DFT results

HRuSiY in #129, wavelength: 633, thickness: 10
functional: r²SCAN
minimum plasma energy over polarizations: 2.79 eV
reflectance (633 nm): 45 %
negative of the ratio of the real to the imaginary part of the permittivity at 633 nm: 0.00
lightness L*: 74
CIELAB a*: -5
CIELAB b*: 12

Ca2F5H2Y in #156
functional: r²SCAN
formation enthalpy: -3.26 eV/atom

thallium(I) oxide (Tl2O) in #164
functional: HSE06+D3
formation enthalpy: -0.48 eV/atom
experiment: Tl2O (R-3m): formation enthalpy = -178.7 kJ/mol (298 K)

magnesium cadmium sulfide (MgCdS2) in #156
functional: a calculation of effective masses (r2SCAN on HSE06's structure, without spin-orbit coupling)
hole effective mass in the lightest direction: 0.92 m_e
highest hole effective mass in any crystal direction: 4.54 m_e
vertical energy spacing from the valence band edge to the next band below: 0.00 eV
minimum vertical separation between the two lowest conduction bands near the CBM (r2SCAN): 1.79 eV
minimum splitting between the top two valence bands near the VBM: 0.00 eV